Calculated properties

compound	case	theory	remark	result
non-crystalline In–Ga–Zn oxide with [In]:[Ga]:[Zn] = 10:1:1	O atom (bonded to 4 In; 3.90 Å from the defect) at interstitial H (charge +1; as a hydroxyl; nearest metals In at 2.6 Å, In at 2.6 Å, In at 3.0 Å, In at 3.1 Å and In at 3.2 Å)	r2SCAN meta-GGA	not checked against measurements; a learned potential made the glass; includes a lasting rearrangement of the glass; without the cell's charged background, about 0.2 eV higher per unit of positive charge; with the core hole its sign may differ	initial-state contribution to the O 1s binding energy shift from the average over O atoms in the defect-free film 0.37 eV; initial-state ΔBE(O 1s) vs. the same atom without the defect 0.21 eV
non-crystalline InGaZnO$_{4}$	O atom (neighbours Zn at 1.91 Å (which has 4 O), In at 2.09 Å (5 O), In at 2.18 Å (6 O), In at 2.27 Å (6 O)), defect-free quenched configuration #4	r2SCAN meta-GGA	not checked against measurements; a learned potential made the glass	initial-state contribution to the O 1s binding energy shift from the average over O atoms in the defect-free film 0.27 eV
non-crystalline In–Ga–Zn oxide with [In]:[Ga]:[Zn] = 2:1:1	O atom (bonded to 2 In, 1 Ga and 1 Zn; 3.46 Å from the defect) at an O vacancy holding one H (charge +1; as H on metal; the missing O was bonded to 3 In and 1 Zn; nearest metals In at 1.9 Å, In at 2.2 Å, In at 2.3 Å, Ga at 3.5 Å and Zn at 3.5 Å)	r2SCAN meta-GGA	not checked against measurements; a learned potential made the glass; includes a lasting rearrangement of the glass; without the cell's charged background, about 0.2 eV higher per unit of positive charge; with the core hole its sign may differ	initial-state contribution to the O 1s binding energy shift from the average over O atoms in the defect-free film 0.56 eV; initial-state ΔBE(O 1s) vs. the same atom without the defect -0.04 eV
non-crystalline In–Ga–Zn oxide with [In]:[Ga]:[Zn] = 4:2:3	O atom (bonded to 1 In and 1 Ga; to 2 In and 1 Ga without the defect; 2.72 Å from the defect) at interstitial H (charge -1; as H on metal; nearest metals In at 1.7 Å, In at 2.1 Å, Zn at 2.9 Å, Ga at 3.0 Å and In at 3.1 Å)	r2SCAN meta-GGA	not checked against measurements; a learned potential made the glass; usually not the lowest form at this charge; without the cell's charged background, about 0.2 eV higher per unit of positive charge; with the core hole its sign may differ	initial-state contribution to the O 1s binding energy shift from the average over O atoms in the defect-free film -0.43 eV; initial-state ΔBE(O 1s) vs. the same atom without the defect -0.31 eV
non-crystalline In–Ga–Zn oxide with [In]:[Ga]:[Zn] = 3:1:2	O atom (bonded to 1 In, 1 Ga and 2 Zn; 3.65 Å from the defect) at an O vacancy (charge +2; the missing O was bonded to 1 In, 2 Ga and 1 Zn; nearest metals Zn at 2.0 Å, In at 2.1 Å, Ga at 2.2 Å, Ga at 2.3 Å and In at 3.7 Å)	r2SCAN meta-GGA	not checked against measurements; a learned potential made the glass; includes a lasting rearrangement of the glass; without the cell's charged background, about 0.2 eV higher per unit of positive charge; with the core hole its sign may differ	initial-state contribution to the O 1s binding energy shift from the average over O atoms in the defect-free film -0.17 eV; initial-state ΔBE(O 1s) vs. the same atom without the defect -0.05 eV
non-crystalline In–Ga–Zn oxide with [In]:[Ga]:[Zn] = 1:1:2	O atom (bonded to 2 In, 1 Ga and 1 Zn; 3.20 Å from the defect) at an O vacancy (charge +2; the missing O was bonded to 2 In and 2 Zn; nearest metals Zn at 2.1 Å, In at 2.1 Å, In at 2.5 Å, Zn at 2.7 Å and Zn at 3.3 Å)	r2SCAN meta-GGA	not checked against measurements; a learned potential made the glass; without the cell's charged background, about 0.2 eV higher per unit of positive charge; with the core hole its sign may differ	initial-state contribution to the O 1s binding energy shift from the average over O atoms in the defect-free film 0.77 eV; initial-state ΔBE(O 1s) vs. the same atom without the defect 0.23 eV
non-crystalline In–Ga–Zn oxide with [In]:[Ga]:[Zn] = 1:1:4	O atom (bonded to 1 In and 3 Zn; 2.93 Å from the defect) at an O vacancy holding one H (charge +1; as H on metal; the missing O was bonded to 4 Zn; nearest metals Zn at 2.1 Å, Zn at 2.3 Å, Zn at 2.4 Å, Zn at 2.6 Å and Zn at 3.3 Å)	r2SCAN meta-GGA	not checked against measurements; a learned potential made the glass; includes a lasting rearrangement of the glass; without the cell's charged background, about 0.2 eV higher per unit of positive charge; with the core hole its sign may differ	initial-state contribution to the O 1s binding energy shift from the average over O atoms in the defect-free film 0.51 eV; initial-state ΔBE(O 1s) vs. the same atom without the defect 0.07 eV
non-crystalline In–Ga–Zn oxide with [In]:[Ga]:[Zn] = 1:3:6	O atom (bonded to 2 Ga and 1 Zn; 3.04 Å from the defect) at an O vacancy holding two H (charge 0; as two H on metals; the missing O was bonded to 1 Ga and 3 Zn; nearest metals Ga at 1.9 Å, Zn at 2.0 Å, Zn at 2.0 Å, Zn at 2.3 Å and Ga at 3.4 Å)	r2SCAN meta-GGA	not checked against measurements; a learned potential made the glass; with the core hole its sign may differ	initial-state contribution to the O 1s binding energy shift from the average over O atoms in the defect-free film 0.27 eV; initial-state ΔBE(O 1s) vs. the same atom without the defect 0.00 eV